- GaVMoO6 in P42nm: r2SCAN+U magnitude of CQ(V) 5.53 MHz, highest V NQR frequency 1.17 MHz, EFG Vzz (Mo) -4.34 ×10²¹ V/m², η of the EFG at Mo 0.13, magnitude of CQ(Mo) 2.31 MHz, highest Mo NQR frequency 0.690 MHz
- BaGaSi in P-6m2: r2SCAN meta-GGA magnitude of CQ(Ga) 2.83 MHz, highest Ga NQR frequency 1.41 MHz, EFG Vzz (Si) -1.66 ×10²¹ V/m², η of the EFG at Si 0.00
- Ac2ScCrO6 in P21/c: r2SCAN+U magnitude of CQ(Cr) 0.902 MHz, highest Cr NQR frequency 0.452 MHz, EFG Vzz (Ac) -17.0 ×10²¹ V/m², η of the EFG at Ac 0.31
- RbSr2Cr2F11 in I4/mmm: r2SCAN+U magnitude of CQ(Sr) 7.79 MHz, highest Sr NQR frequency 1.30 MHz, EFG Vzz (Cr) 0.49 ×10²¹ V/m², η of the EFG at Cr 0.00, magnitude of CQ(Cr) 1.79 MHz, highest Cr NQR frequency 0.895 MHz
- SrAl2SiO6 in C2/c: r2SCAN meta-GGA magnitude of CQ(Al) 11.4 MHz, highest Al NQR frequency 3.12 MHz, EFG Vzz (Si) 0.97 ×10²¹ V/m², η of the EFG at Si 0.83
- Rb2OsBr4Cl2 in C2/m: r2SCAN+rVV10 magnitude of CQ(Br) 296 MHz, highest Br NQR frequency 150 MHz, EFG Vzz (Cl) 15.7 ×10²¹ V/m², η of the EFG at Cl 0.09, magnitude of CQ(Cl) 31.0 MHz, highest Cl NQR frequency 15.5 MHz
- AgCrTiS4 in P2/m: r2SCAN meta-GGA magnitude of CQ(Ti) 6.87 MHz, highest Ti NQR frequency 1.34 MHz
- SrCaCoO4 in P-1: r2SCAN+U magnitude of CQ(Ca) 2.90 MHz, highest Ca NQR frequency 0.601 MHz, EFG Vzz (Co) 4.57 ×10²¹ V/m², η of the EFG at Co 0.47, magnitude of CQ(Co) 46.4 MHz, highest Co NQR frequency 9.73 MHz
- CaCoIr in Imma: r2SCAN meta-GGA magnitude of CQ(Co) 34.0 MHz, highest Co NQR frequency 6.98 MHz
- Sr2Bi2O2Se3 in C2/m: r2SCAN meta-GGA magnitude of CQ(Bi) 355 MHz, highest Bi NQR frequency 59.1 MHz, EFG Vzz (O) 8.45 ×10²¹ V/m², η of the EFG at O 0.00, magnitude of CQ(O) 5.23 MHz, highest O NQR frequency 1.57 MHz
- Sr3TiGe2O9 in P-3m1: r2SCAN meta-GGA magnitude of CQ(Ge) 0.989 MHz, highest Ge NQR frequency 0.165 MHz
- C21H14IN in P-1: r2SCAN+rVV10 magnitude of CQ(I) 1802 MHz, highest I NQR frequency 540 MHz
- RbSbB2O6 in Cc: r2SCAN meta-GGA magnitude of CQ(Sb) 90.9 MHz, highest Sb NQR frequency 24.6 MHz
- La2Cu2Zn15 in R-3m: r2SCAN meta-GGA magnitude of CQ(Cu) 7.18 MHz, highest Cu NQR frequency 3.59 MHz
- TiV2Fe in Immm: r2SCAN meta-GGA magnitude of CQ(V) 2.04 MHz, highest V NQR frequency 0.435 MHz, EFG Vzz (Fe) 2.40 ×10²¹ V/m², η of the EFG at Fe 0.91
- C8H6BrN3S in P21/c: r2SCAN+rVV10 magnitude of CQ(Br) 550 MHz, highest Br NQR frequency 275 MHz
- BaCoP in P4/nmm: r2SCAN+rVV10 magnitude of CQ(Co) 28.4 MHz, highest Co NQR frequency 6.08 MHz, EFG Vzz (P) 0.39 ×10²¹ V/m², η of the EFG at P 0.00
- Hf2Mn2Ga in P4/mbm: r2SCAN meta-GGA magnitude of CQ(Mn) 14.2 MHz, highest Mn NQR frequency 4.17 MHz, EFG Vzz (Ga) 7.19 ×10²¹ V/m², η of the EFG at Ga 0.00, magnitude of CQ(Ga) 29.7 MHz, highest Ga NQR frequency 14.9 MHz
- CaNiCu11 in C2/m: r2SCAN meta-GGA magnitude of CQ(Ni) 9.72 MHz, highest Ni NQR frequency 5.39 MHz
- Zr2Pd4ZnAl in P-3m1: r2SCAN meta-GGA magnitude of CQ(Zn) 19.3 MHz, highest Zn NQR frequency 5.79 MHz, EFG Vzz (Al) 3.64 ×10²¹ V/m², η of the EFG at Al 0.00, magnitude of CQ(Al) 12.9 MHz, highest Al NQR frequency 3.87 MHz
- La2Pt6GaSi in Pmmn: r2SCAN meta-GGA magnitude of CQ(Ga) 26.4 MHz, highest Ga NQR frequency 13.2 MHz, EFG Vzz (Si) -1.88 ×10²¹ V/m², η of the EFG at Si 0.10
- Na3Sc2InSe6 in C2/m: r2SCAN meta-GGA magnitude of CQ(In) 5.56 MHz, highest In NQR frequency 0.927 MHz
- Pb8Zn(BO3)6 in R-3: r2SCAN meta-GGA magnitude of CQ(B) 2.58 MHz, highest B NQR frequency 1.29 MHz
- HfTiZn in P4/nmm: r2SCAN meta-GGA magnitude of CQ(Ti) 5.37 MHz, highest Ti NQR frequency 1.15 MHz, EFG Vzz (Zn) -2.14 ×10²¹ V/m², η of the EFG at Zn 0.00, magnitude of CQ(Zn) 6.30 MHz, highest Zn NQR frequency 1.89 MHz